Within r2SCAN, an O atom (bonded to 3 Ga and 1 Zn; to 2 Ga and 1 Zn without the defect; 2.89 Å from the defect) at interstitial H (charge -1; as a hydroxyl; nearest metals Zn at 2.2 Å, Ga at 2.6 Å, Ga at 2.7 Å, Ga at 2.8 Å and Ga at 2.9 Å) in amorphous Ga-Zn oxide (Ga:Zn = 5:1) (remark: not checked against measurements; a learned potential made the glass; metals trap two of the electrons; includes a lasting rearrangement of the glass; without the cell's charged background, about 0.2 eV higher per unit of positive charge; with the core hole its sign may differ) is found to have an O 1s binding energy shift in the initial-state approximation, relative to the O mean in the pristine film of 0.67 eV and an initial-state chemical shift of the O 1s XPS binding energy from the same atom's defect-free value of 0.50 eV.

Within r²SCAN+rVV10, KTaO₃ with the perovskite structure ((110) film at +2% biaxial strain, space group Cmm2, pseudocubic axes a ≤ b) (remark: not checked against measurements; the cell is polar, so this may be a frozen ferroelectric's response; the soft mode is very sensitive to the pseudopotentials) is found to have an ionic polarization calculated from formal charges of 14.6 μC/cm².

Within RPBE on rescaled r²SCAN geometries, a free-standing 2.98 nm thick (001) film of TiSi2 (space group Fddd) (with a the shortest axis and c the longest, 14 atomic layers, with 5.1 H atoms/nm² adsorbed in an ordered layer on the top face, 300 K, current along [1-10]) (remark: not checked against measurements) is found to have a width-normalized ballistic conductance of 17.6 G₀/nm, an area-specific ballistic conductance G_bal/A of 0.451 ×10¹⁵ S/m², a ballistic conductance per unit area relative to bulk of 0.736, a conductivity ratio σ/σ_bulk assuming equal, constant relaxation times of 0.540 and a ballistic conductance normalised by that of the bare film for the same transport direction of 0.963.

Within rev-vdW-DF2, the reaction Ni(iPr-amd)2* → Ni(iPr-amd)* + iPr-amd* on Ni/Si-terminated NiSi(111) precovered with 3.9 Cl per nm² (1.54 nm² cell, iPr-amd: N,N'-diisopropylacetamidinate) (remark: this method missed its lab check on clean surfaces' barriers; the saddle has no imaginary mode on a rigid slab; the layer rearranges into a higher form than its reference, and a lower one may exist; the search may have missed a lower arrangement of the layer) is found to have a transition-state energy relative to the gas-phase reactant of -1.91 eV.

Within HSE06 on r²SCAN geometries, an In atom (bonded to 5 O; 3.93 Å from the defect) at interstitial H (charge +1; as a hydroxyl; nearest metals Zn at 2.4 Å, In at 2.7 Å, In at 2.8 Å, In at 3.0 Å and In at 3.5 Å) in amorphous In-Zn oxide (In:Zn = 5:1) (remark: such values missed their lab check, which had only other elements; a learned potential made the glass) is found to have a quadrupole coupling constant C_Q of ¹¹⁵In of 263 MHz.

Within r²SCAN-D4/SMD//B3LYP-D4, the reaction of H₂SO₅ with SiH(OH)-Si in aqueous solution (Si-Si bond oxidation, (100)-like edge of a Si10 cage cluster capped with H) (+3 explicit H2O, [preassociated etchant] = 1 M, stepwise oxidation) (remark: this method missed its lab check) is found to have a ΔG_RC relative to isolated reactants (T = 25 °C) of 15.0 kJ mol⁻¹, a first transition-state Gibbs energy referenced to infinitely separated reactants (silicon–oxygen bond formation and 2 hydrogen transfers, 25 °C) of 74.4 kJ mol⁻¹, a Gibbs energy of the addition intermediate at 25 °C measured from the isolated reactants of 69.6 kJ mol⁻¹, a free energy of the second transition state (Si–O bond forming, Si–Si and O–O bonds breaking, hydrogen transfer) with respect to the isolated reactants at 25 °C of 70.7 kJ mol⁻¹ and a G(product complex) − G(separated reactants) at 25 °C of -469.7 kJ mol⁻¹.

A Si atom (bonded to 2 H and 2 N, and to O of the surface) of intact adsorbed SiH2(NEt2)2 on hydroxyl-covered monoclinic HfO₂(1̄11) with OH densities of 2.3 nm⁻² (terminal) and 2.3 nm⁻² (bridging) (coverage = 0.57/nm2) was studied in PBEsol ΔSCF on r²SCAN+rVV10 geometries (remark: its lab check passed, but had no case like this), where its BE(Si 2p3/2) relative to E_vac of the surface prior to adsorption (single-line experimental calibration) equals 105.61 eV.

A vacancy of S in 2H-WS2 (space group P63/mmc) (net spin 0 μB at charge 0 and 1 μB at charge -1) was studied in DD-r²SCAN (remark: such values missed their lab check), where its E_rel (q = 0, from the q = -1 geometry) equals 0.10 eV, its electron–phonon coupling strength (Huang–Rhys factor) in charge state 0, from the geometry of charge state -1 equals 5.9, its effective phonon energy at charge 0, 0/-1 configuration coordinate equals 17 meV, its E_rel (q = -1, from the q = 0 geometry) equals 0.10 eV, its electron–phonon coupling strength (Huang–Rhys factor) in charge state -1, from the geometry of charge state 0 equals 6.0 and its effective phonon energy at charge -1, 0/-1 configuration coordinate equals 17 meV.

Within RPBE ΔSCF on r²SCAN+rVV10 geometries, a surface Pt atom (bonded to 9 Pt, and to In of the adsorbate; level with the adsorbate-free surface's top heavy atom; one of 3 alike) beside the adsorbed product of the step InMe3 → InMe2* + Me* on pristine platinum (111) substrate (coverage = 0.94/nm2) (remark: its lab check passed, but had no case like this; the program warned about the relaxation's electronic state; the product may have lower forms) is found to have a Pt 4f7/2 binding energy (referenced to the Fermi level, calibrated to one measured line) of 70.85 eV and a Pt 4f7/2 chemical shift referenced to the substrate's own Pt 4f7/2 line of -0.22 eV.

Within r²SCAN ΔSCF on r²SCAN+rVV10 geometries, a Ti atom (bonded to 4 O, and to 3 O of the surface) of intact adsorbed Ti(OMe)4 on bare α-Al2O3(0001) (coverage 0.73 per nm²) (remark: not checked against measurements; less sure for a transition metal in a compound) is found to have an initial-state part of the Ti 2p3/2 shift (relative to Ti bonded to 4 O in gaseous Ti(OMe)4) of 2.53 eV.

NH₃ on Cp-precovered Rh(211) (1.7 Cp/nm²) (1.78 nm² of surface per periodic cell) was studied in r²SCAN+rVV10//rev-vdW-DF2 (remark: the same calculation in rev-vdW-DF2 missed its lab check on clean surfaces; the search may have missed a lower arrangement of the layer; the slab's lower magnetic state isn't used; the clean surface's cell may differ in width), where its weakening of adsorption relative to the clean surface (positive if weaker) equals 0.20 eV.

An O atom (bonded to 1 In and 2 Ga at 1.88 to 2.11 Å) in amorphous indium-gallium oxide (2:1 In:Ga) (quenched, defect-free, sample ID 3) was studied in LAK on r²SCAN geometries (remark: such values missed their lab check; a learned potential made the glass), where its electric quadrupole coupling constant C_Q of the O-17 nucleus equals 4.28 MHz.

the step MoF₅* + Al* → MoF₄* + AlF* on Mo(110) with a preadsorbed Al coverage of 14.3 nm⁻² (1.12 nm² of surface per periodic cell) was studied in RPBE//rev-vdW-DF2 (remark: the clean surface's value is doubtful), where its difference in gas-referenced transition-state energy between the covered and clean surfaces (covered − clean) equals 0.85 eV.

Within DD-r²SCAN + one-dimensional multiphonon theory with HSE06 coupling, Bi substituting for Zr in baddeleyite (ZrO₂) (spin magnetic moments of 0 and 1 μB in charge states +1 and 0, respectively) (remark: one charge is never the lowest (negative U); from an extrapolated curve; other routes probably dominate; such values missed their lab check badly, and real capture can be far faster) is found to have an electron trapping cross-section at room temperature, direct multiphonon mechanism, trap charge +1 before capture of 1.2e-22 cm².

AlH(dmap) adsorbed on Al-terminated Ni2Al3(10-11) (dmap: 1-dimethylamino-2-propoxide) was studied in rev-vdW-DF2, where its net adsorbate charge (Bader partitioning of the electron density) equals -0.77 e, its Δφ on adsorption at 1.21 nm² per adsorbate equals -1.52 eV and its ω_max of the adsorbate (harmonic) equals 3033 cm⁻¹.

Within r²SCAN+rVV10, one Sr atom on free-standing pristine monolayer 1T-SnS2 (remark: not checked against measurements; at its deepest site an atom of Sn is displaced; a lower state that displaces an atom of the sheet isn't counted) is found to have a ΔE‡ for passage through the sheet from the most stable site of 2.41 eV.